HfRh<sub>2</sub>Sn<sub>2</sub> [Pmmn] by r²SCAN -> bulk modulus 142 GPa
Ni3Sn-type Ni<sub>3</sub>In by r²SCAN -> bulk modulus 167 GPa
NaSrAu<sub>2</sub>In<sub>2</sub> [Pmn2<sub>1</sub>] by r²SCAN -> bulk modulus 51 GPa
Sc<sub>6</sub>N<sub>5</sub> [C2/m] by LDA -> bulk modulus 187 GPa